compound; space group; theory; result; measured
magnesium zinc oxide Mg2ZnO3; P4/mmm; rev-vdW-DF2; "density 2.892 g cm⁻³; average nearest-neighbour interatomic distance 1.997 angstrom; length of lattice vector a 3.994 angstrom; c-axis lattice parameter 11.66 angstrom; average distance from the Mg site to its 4 nearest neighbors 1.997 angstrom"; -
ordered MgS0.2Se0.8; R3m; DFT-PBEsol; "density 3.070 g cm⁻³; average nearest-neighbour interatomic distance 2.529 angstrom; length of lattice vector a 4.155 angstrom; c-axis lattice parameter 50.95 angstrom; average distance from the Mg site to its 4 nearest neighbors 2.546 angstrom"; -
indium sodium oxide In3Na5O4; I4/mmm; DFT-PBEsol; "density 4.295 g cm⁻³; average nearest-neighbour interatomic distance 2.257 angstrom; length of lattice vector a 6.756 angstrom; c-axis lattice parameter 8.868 angstrom; average distance from the Na site to its 2 nearest neighbors 2.374 angstrom"; -
ordered Ta0.75Nb0.25P; Pmm2; DFT-PBE; "density 9.866 g cm⁻³; average nearest-neighbour interatomic distance 2.543 angstrom; length of lattice vector a 3.325 angstrom; length of lattice vector b 6.675 angstrom; c-axis lattice parameter 5.761 angstrom; average distance from the P site to its 6 nearest neighbors 2.544 angstrom"; -
CuPt-ordered Ga0.5Al0.5As; R3m; DFT-PBEsol; "density 4.483 g cm⁻³; average nearest-neighbour interatomic distance 2.456 angstrom; length of lattice vector a 4.013 angstrom; c-axis lattice parameter 19.65 angstrom; average distance from the As site to its 4 nearest neighbors 2.457 angstrom"; -
PtPdCo2 intermetallic; C2/m; DFT-PBEsol; "density 13.48 g cm⁻³; average nearest-neighbour interatomic distance 2.604 angstrom; length of lattice vector a 8.603 angstrom; length of lattice vector b 2.652 angstrom; c-axis lattice parameter 4.601 angstrom; ∠(a, c) of the conventional cell 100.2 deg"; -
copper cadmium lead telluride Cu2CdPbTe4; I-42m; DFT-PBE; "density 6.187 g cm⁻³; average nearest-neighbour interatomic distance 2.685 angstrom; length of lattice vector a 6.366 angstrom; c-axis lattice parameter 12.68 angstrom; average distance from the Pb site to its 4 nearest neighbors 2.965 angstrom"; -
LuY intermetallic; R-3m; DFT-PBEsol; "density 7.569 g cm⁻³; average nearest-neighbour interatomic distance 3.444 angstrom; length of lattice vector a 3.449 angstrom; c-axis lattice parameter 16.86 angstrom; shortest distance between lutetium and a neighbouring atom 3.444 angstrom"; -
NiIn2S4; Fd-3m; DFT-PBEsol; "density 4.955 g cm⁻³; average nearest-neighbour interatomic distance 2.328 angstrom; length of lattice vector a 10.38 angstrom; average distance from the In site to its 6 nearest neighbors 2.612 angstrom"; density 4.8 g/cm³ (inverse spinel), a = 10.464 Å (spinel)
tau-boride Ti2Co21B6; -; DFT-PBE; "density 8.089 g cm⁻³; average nearest-neighbour interatomic distance 2.118 angstrom; length of lattice vector a 10.47 angstrom; average distance from the Ti site to its 4 nearest neighbors 2.402 angstrom"; a = 10.537 Å (298 K)
TiAl3-type NbGa3; -; DFT-PBE; "density 7.782 g cm⁻³; average nearest-neighbour interatomic distance 2.707 angstrom; length of lattice vector a 3.828 angstrom; c-axis lattice parameter 8.800 angstrom; average distance from the Nb site to its 12 nearest neighbors 2.846 angstrom"; a = 3.79, c = 8.731 Å (D022)
zirconium molybdenum sulfide ZrMoS4; P2/m; rVV10; "density 4.276 g cm⁻³; average nearest-neighbour interatomic distance 2.494 angstrom; length of lattice vector a 5.825 angstrom; length of lattice vector b 3.475 angstrom; c-axis lattice parameter 6.052 angstrom; ∠(a, c) of the conventional cell 90.19 deg"; -